DFT results

A Na-on-Al substitution (NaAl) in alpha-aluminium oxide [R-3c, no. 167] (charge -1, spin 1/2, about C1 symmetry, nucleus: Al with 6 O at 1.86 to 1.97 Å, 2.92 Å from the atom with the most spin) was studied in PBEsol on HSE06 geometries, where its aluminum-27 nuclear quadrupole coupling eQV_zz/h equals 1.27 MHz and its site spin magnetisation (Voronoi-cell integration) equals -0.002 electrons. A Ca-on-Al substitution (CaAl) in 2H-aluminium nitride (charge +1, spin 1, about Cs symmetry, nucleus: Al with 4 N at 1.87 to 1.90 Å, 4.54 Å from the atom with the most spin, mean of 2 alike) was studied in r2SCAN on HSE06 geometries, where its aluminum-27 nuclear quadrupole coupling eQV_zz/h equals -2.39 MHz and its site spin magnetisation (Voronoi-cell integration) equals 0.005 electrons.